DFT results

Calculations on GaIn₃Sc₄Sr₄ in #107 (+2% uniaxial strain along [110]) with PET-OMat-S (machine-learned potential) yield a lowest optical phonon at the zone centre (negative if imaginary) of 59.50 cm⁻¹.

With GGA-PBEsol, we obtain for ZnCd₂MgSe₄ in #160 a theoretical smallest direct gap of 0.847 eV.

Calculations on RuY₂Si in #38 with r²SCAN yield a phonon-limited resistivity at 300 K of 49.6 μΩ cm.

Calculations on LiScTe₂ in #160 with HSE yield a volume of 28.6 Å³/atom.

When SnO2 (P42/mnm) is measured, the band gap is 3.6 eV (bulk). Calculations on SnO₂ in #122 with HSE yield a theoretical smallest direct gap of 4.135 eV.

Calculations on K4SeS3 in P3m1 with r²SCAN yield a volume of 31.0 Å³/atom.

Calculations on Al₂Ga₄N₃P₃ in #21 with TM yield a theoretical band gap of 0.00 eV.

Calculations on Ni₇Ag in #123 with GGA-PBEsol yield an elastic constant C13 of 170.7 GPa, an elastic constant C33 of 258.8 GPa, an elastic constant C44 of 117.0 GPa, a largest spin moment on one atom of 0.663 μB, a Poisson's ratio (Hill average) of 0.315 and a longitudinal speed of sound in a polycrystal of 5.780 km/s.

Calculations on AlB₅N₆ in #156 (at 10 GPa) with HSE yield a theoretical smallest direct gap of 6.365 eV.

Calculations on SnZnPb₂Te₄ in #166 with DFT-LDA yield an elastic constant C33 of 75.76 GPa, an elastic constant C44 of 21.95 GPa, a Poisson's ratio (Hill average) of 0.368, a longitudinal speed of sound in a polycrystal of 3.023 km/s, a transverse speed of sound in a polycrystal of 1.383 km/s and an elastic Debye temperature of 151.0 K.

With r²SCAN, we obtain for InWTi₂ in #123 a volume of 17.4 Å³/atom.

Calculations on La₃CdO in #221 (+1% uniaxial strain along [110]) with HSE yield a theoretical band gap of 0.00 eV.

With HSE, we obtain for SrB₂PtO₆ in #148 (+3% biaxial strain in the (11-20) plane) a theoretical band gap of 3.87 eV.

Calculations on Tl₂Li₃Br₅ in #12 with HSE yield a theoretical band gap of 3.96 eV.

Calculations on Hg₂Cd₄SSe₅ in #156 with PET-OMat-S (machine-learned potential) yield an elastic constant C44 of 13.55 GPa, a Poisson's ratio (Hill average) of 0.348, a longitudinal speed of sound in a polycrystal of 3.301 km/s, a transverse speed of sound in a polycrystal of 1.593 km/s and an elastic Debye temperature of 172.4 K.

Calculations on AgGaPH in P3m1 (on the lattice of KGaPH) with SOGGA11-X yield a theoretical smallest direct gap of 3.215 eV.

With r²SCAN, we obtain for CdZnCo₄Zr₂Hf₂ in #5 a density of 9.877 g/cm³, a mean distance to the nearest neighbour of 2.450 Å, a lattice constant a of 6.670 Å, a lattice constant b of 7.352 Å, a lattice constant c of 6.710 Å and a β of the conventional cell of 103.1 °.

With SevenNet-l3i5 (machine-learned potential), we obtain for NiAg2Cu3 in P2/m a volume of 13.8 Å³/atom.

With r2SCAN+SOC, we obtain for V₂ScN in #65 a volume of 13.1 Å³/atom.

With GGA-PBEsol, we obtain for InBNP in #160 (at 15 GPa) a theoretical smallest direct gap of 0.160 eV.

Calculations on AlGaBSb₃ in #20 with TASK yield a mean electron effective mass of 0.17 m_e.

With HSE, we obtain for GaHg₂CuSe₂S₂ in #1 (remark: doubtful: it includes the strain energy of another functional's geometry) an energy of mixing from CuHg2GaSe4 and CuHg2GaS4 in the I-4 structure of 3.063 meV/atom.

Calculations on Cu₂Si in #71 with rVV10 yield a density of states within about 0.2 eV of the Fermi level of 0.281 states/eV per atom and a mean Fermi velocity of 8.816 10⁵ m/s.

Calculations on SnMnNa₂Te₄ in #81 with GGA-PBEsol (remark: doubtful) yield a hole mass (harmonic mean over directions) of 5.135 m_e.